The etch step (*Si)2(*SiH)Si(OH) + HF(g) + HF(g) → (*Si)(*SiH)SiF(OH) + *SiH + HF(g) (HF breaking the Si-Si back bond, with a second HF as the proton's relay) on Si(100)-(2×1), with one OH and one H on each dimer, and every OH on the same side of the row (1.18 nm² cell) was studied in ωB97M-V//r2SCAN+rVV10 (remark: r2SCAN+rVV10 missed its lab check on barriers), where its activation barrier relative to the adsorbed state equals 1.79 eV, its transition state energy with respect to the separated reactants equals 0.47 eV and its reverse barrier from the adsorbed products equals 1.76 eV.
Within r2SCAN+rVV10, the etch step (*O)2Si(OH)2 + HF(g) + HF(g) → (*O)SiF(OH)2 + *OH + HF(g) (HF breaking the Si-O back bond, with a second HF as the proton's relay) on hydroxylated α-quartz SiO2(0001) surface with a geminal silanol density of 9.7 OH/nm² (1.44 nm² cell) (remark: this method missed its lab check on barriers; a higher saddle may lie on the way; a lower path may exist; the saddle covers only a later part of the step) is found to have an activation barrier relative to the adsorbed state of 1.70 eV and a transition state energy with respect to the separated reactants of 0.54 eV.
The reaction BH3(g) → BH2* + H* (dissociative adsorption) at the two atoms of one dimer (bare Si and bare Si) on clean 2×1 Ge(001) with all top-layer sites occupied by silicon (2.56 nm² cell) was studied in RPBE//r2SCAN+rVV10 (remark: r2SCAN+rVV10 missed its lab check on barriers; a higher saddle may lie on the way; the saddle covers only a later part of the step), where its barrier height with respect to the start of the path equals 0.07 eV, its ETS relative to separated reactants equals -1.54 eV and its activation energy of the reverse reaction equals 0.04 eV.